Computed values

[r2SCAN-L] tetragonal Nb3C2 (P4/mbm, #127): mean density of states in a window of roughly ±0.4 eV centred on EF = 0.459 states/eV per atom
[rVV10] trigonal TiHfSe2Te2 (P3m1, #156), Bi_Te defect (site 2 of 4), 1 in 12: mean density of states in a window of roughly ±0.4 eV centred on EF = 0.441 states/eV per atom
[r2SCAN meta-GGA] trigonal CuPd2Mg6 (P-3m1, #164): mean density of states in a window of roughly ±0.4 eV centred on EF = 0.318 states/eV per atom
[r2SCAN meta-GGA] monoclinic Co6NbTi5 (C2/m, #12), Ir_Co defect (next to 5 Co, 2 Nb and 6 Ti), 1 in 12: mean density of states in a window of roughly ±0.4 eV centred on EF = 0.796 states/eV per atom